{"formula": "Ca4N2ClF", "sg": "R-3m", "xc": "r2SCAN", "total magnetic moment per atom [Bohr magnetons per atom]": 0.0}
{"formula": "Ni₂Pd₃", "sg": "P4/nmm", "case": "(103)-oriented surface", "xc": "r2SCAN", "WF [eV]": 4.7}
{"formula": "CaAgBi", "sg": "Pnma", "xc": "r2SCAN+rVV10", "E_compound − E_competing phases [meV per atom]": 10, "density of states at the Fermi energy [per eV per atom]": 0.00}
{"formula": "La₂Cu(SeO₃)₄", "sg": "P2₁/c", "xc": "r2SCAN+U", "bulk modulus B0 [GPa]": 52}
{"formula": "PtCd₄", "sg": "R3̄m", "case": "spin polarization neglected", "xc": "r2SCAN", "D_calc [g/cm^3]": 9.08, "cohesive energy [eV per atom]": 2.09, "density of states at the Fermi energy [per eV per atom]": 0.405}
{"formula": "NiHf2GeTe5", "sg": "Pm", "xc": "r2SCAN+rVV10", "total magnetic moment per atom [Bohr magnetons per atom]": 0.0}
{"formula": "RaI2", "sg": "Fm-3m", "experiment": "RaI2 (BaI2 type, orthorhombic, Pnma): density = 5.83 g/cm³ (X-ray diffraction)", "xc": "r2SCAN", "D_calc [g/cm^3]": 5.19, "E_compound − E_competing phases [meV per atom]": 8, "cohesive energy [eV per atom]": 3.38}
{"formula": "t-zirconia", "experiment": "density = 6.1 g/cm³ (tetragonal, theoretical density); ZrO2 (monoclinic, P21/c): cohesive energy = 7.562 eV per atom (0 K)", "xc": "r2SCAN", "D_calc [g/cm^3]": 6.03, "E_compound − E_competing phases [meV per atom]": 27, "cohesive energy [eV per atom]": 7.51}
{"formula": "HgSn2", "sg": "P6/mmm", "case": "no spin", "xc": "r2SCAN", "D_calc [g/cm^3]": 9.01, "cohesive energy [eV per atom]": 2.22, "density of states at the Fermi energy [per eV per atom]": 0.46}
{"formula": "Ag2PtMoTe6", "sg": "P-6", "xc": "r2SCAN+rVV10", "E_f [eV per atom]": -0.2}
{"formula": "Mn₈Si", "sg": "P1", "xc": "r2SCAN", "D_calc [g/cm^3]": 6.40, "E_compound − E_competing phases [meV per atom]": 73, "cohesive energy [eV per atom]": 3.44, "density of states at the Fermi energy [per eV per atom]": 0.57}
{"formula": "BaPdAl₂O₅", "sg": "P4₂/m", "xc": "the learned potential PET-MAD, at its own relaxed structure and not DFT's", "MLIP-relaxed volume [Å3/atom]": 13.90, "MLIP formation energy (MLIP-relaxed structures) [eV per atom]": -2.603, "energy relative to competing phases from a machine-learning potential at its own optimized geometries [meV per atom]": 122}